{"compound": "Cl₆NaNpTl₂", "space_group": "C2/m", "method": "r²SCAN+rVV10", "size of the spin moment per neptunium atom with spin-orbit interaction included [μB]": 3.54}
{"compound": "Mn₂PtZr₆", "space_group": "Immm", "method": "r2SCAN", "size of the spin moment per zirconium atom with spin-orbit interaction included [μB]": 0.27, "size of the spin moment per manganese atom with spin-orbit interaction included [μB]": 2.73, "spin contribution to the total magnetic moment with SOC [μB per formula unit]": 2.37}
{"compound": "AsLi₄Pu₃S₈", "space_group": "R3̄m", "method": "r2SCAN", "size of the spin moment per plutonium atom with spin-orbit interaction included [μB]": 4.52, "spin contribution to the total magnetic moment with SOC [μB per formula unit]": 14.55}
{"compound": "Cl₆FeSrTl₂", "space_group": "P2₁/c", "method": "r²SCAN+U+rVV10", "size of the spin moment per iron atom with spin-orbit interaction included [μB]": 3.62}
{"compound": "F₅NaW", "space_group": "C2/c", "method": "r²SCAN+U", "size of the spin moment per tungsten atom with spin-orbit interaction included [μB]": 0.87}
{"compound": "In₈RhU₂", "space_group": "P4/mmm", "method": "r2SCAN", "size of the spin moment per uranium atom with spin-orbit interaction included [μB]": 2.46}
{"compound": "BaF₈PaTl₂", "space_group": "I4̄m2", "method": "r2SCAN", "size of the spin moment per protactinium atom with spin-orbit interaction included [μB]": 0.70, "spin contribution to the total magnetic moment with SOC [μB per formula unit]": 0.84}
{"compound": "Co₄HfMg", "space_group": "F4̄3m", "method": "r2SCAN", "size of the spin moment per hafnium atom with spin-orbit interaction included [μB]": 0.36, "size of the spin moment per cobalt atom with spin-orbit interaction included [μB]": 1.57, "spin contribution to the total magnetic moment with SOC [μB per formula unit]": 5.07}
{"compound": "Ni₇Pt₄", "space_group": "P1̄", "method": "r2SCAN", "size of the spin moment per platinum atom with spin-orbit interaction included [μB]": 0.34, "spin contribution to the total magnetic moment with SOC [μB per formula unit]": 6.95}
{"compound": "FePd12Bi3", "space_group": "P4/mmm", "method": "r2SCAN", "size of the spin moment per iron atom with spin-orbit interaction included [μB]": 3.60, "spin contribution to the total magnetic moment with SOC [μB per formula unit]": 4.19}
{"compound": "Ca₂Ir₄NiP₃", "space_group": "P4̄m2", "method": "r2SCAN", "size of the spin moment per nickel atom with spin-orbit interaction included [μB]": 0.55}
{"compound": "CrO₈Ta₂Zn₂", "space_group": "C2/c", "method": "r²SCAN+U", "size of the spin moment per chromium atom with spin-orbit interaction included [μB]": 3.08}
{"compound": "Cl₂S₂U", "space_group": "C2/m", "method": "r²SCAN+rVV10", "size of the spin moment per uranium atom with spin-orbit interaction included [μB]": 1.80}
{"compound": "La₃Rb₄Te₈U", "space_group": "R3̄m", "method": "r²SCAN+rVV10", "size of the spin moment per uranium atom with spin-orbit interaction included [μB]": 2.66, "spin contribution to the total magnetic moment with SOC [μB per formula unit]": 2.89}
{"compound": "Cl₆CuNiTl₂", "space_group": "I4/mmm", "method": "r²SCAN+U", "size of the spin moment per copper atom with spin-orbit interaction included [μB]": 0.50, "size of the spin moment per nickel atom with spin-orbit interaction included [μB]": 1.61, "spin contribution to the total magnetic moment with SOC [μB per formula unit]": 1.00}
{"compound": "CoIr₆Ti", "space_group": "P4/mmm", "method": "r2SCAN", "size of the spin moment per cobalt atom with spin-orbit interaction included [μB]": 2.18}
{"compound": "Cl₈KSn₂V", "space_group": "P1̄", "method": "r²SCAN+U+rVV10", "size of the spin moment per vanadium atom with spin-orbit interaction included [μB]": 1.74, "spin contribution to the total magnetic moment with SOC [μB per formula unit]": 2.00}
{"compound": "NiPt₁₄Ta", "space_group": "P4/mmm", "method": "r2SCAN", "size of the spin moment per nickel atom with spin-orbit interaction included [μB]": 1.07}
{"compound": "MgNiO₄Pb", "space_group": "Imma", "method": "r²SCAN+U", "size of the spin moment per nickel atom with spin-orbit interaction included [μB]": 1.70}
{"compound": "Rb3La2PaSe6", "space_group": "C2/m", "method": "r²SCAN+rVV10", "size of the spin moment per protactinium atom with spin-orbit interaction included [μB]": 1.14}
{"compound": "La2TiAu3Ge4", "space_group": "P-4m2", "method": "r2SCAN", "size of the spin moment per titanium atom with spin-orbit interaction included [μB]": 0.72, "spin contribution to the total magnetic moment with SOC [μB per formula unit]": 1.11}
{"compound": "LiNpAsO", "space_group": "P4/nmm", "method": "r2SCAN", "size of the spin moment per neptunium atom with spin-orbit interaction included [μB]": 2.65, "spin contribution to the total magnetic moment with SOC [μB per formula unit]": 2.88}
{"compound": "FeTaTe2", "space_group": "Cm", "method": "r²SCAN+rVV10", "size of the spin moment per iron atom with spin-orbit interaction included [μB]": 1.53}
{"compound": "F₆InSnV", "space_group": "P1", "method": "r²SCAN+U+rVV10", "size of the spin moment per vanadium atom with spin-orbit interaction included [μB]": 1.50, "spin contribution to the total magnetic moment with SOC [μB per formula unit]": 2.00}
{"compound": "MgRh₂Sb", "space_group": "Fm3̄m", "method": "r2SCAN", "size of the spin moment per rhodium atom with spin-orbit interaction included [μB]": 0.41, "spin contribution to the total magnetic moment with SOC [μB per formula unit]": 0.87}
{"compound": "LiNa₂NpO₄", "space_group": "P2/m", "method": "r²SCAN+U", "size of the spin moment per neptunium atom with spin-orbit interaction included [μB]": 1.61, "spin contribution to the total magnetic moment with SOC [μB per formula unit]": 1.90}
{"compound": "BaO₆PaU", "space_group": "P3̄1c", "method": "r2SCAN", "size of the spin moment per uranium atom with spin-orbit interaction included [μB]": 0.82, "spin contribution to the total magnetic moment with SOC [μB per formula unit]": 0.93}
{"compound": "Bi₂MnSc₆", "space_group": "P6̄2m", "method": "r2SCAN", "size of the spin moment per scandium atom with spin-orbit interaction included [μB]": 0.45, "size of the spin moment per manganese atom with spin-orbit interaction included [μB]": 3.50, "spin contribution to the total magnetic moment with SOC [μB per formula unit]": 1.19}
{"compound": "Ag₂BaEuF₂Te₂", "space_group": "P4mm", "method": "r2SCAN", "size of the spin moment per europium atom with spin-orbit interaction included [μB]": 6.76, "spin contribution to the total magnetic moment with SOC [μB per formula unit]": 6.98}
{"compound": "Mn₄Pt₁₅Ta", "space_group": "P4/mmm", "method": "r2SCAN", "size of the spin moment per manganese atom with spin-orbit interaction included [μB]": 4.09, "spin contribution to the total magnetic moment with SOC [μB per formula unit]": 18.55}
{"compound": "HfMn₂Pt₈", "space_group": "C2/m", "method": "r2SCAN", "size of the spin moment per manganese atom with spin-orbit interaction included [μB]": 4.01}
{"compound": "Ni₃Pt₄Zn₂", "space_group": "C2/m", "method": "r2SCAN", "size of the spin moment per platinum atom with spin-orbit interaction included [μB]": 0.16, "spin contribution to the total magnetic moment with SOC [μB per formula unit]": 2.71}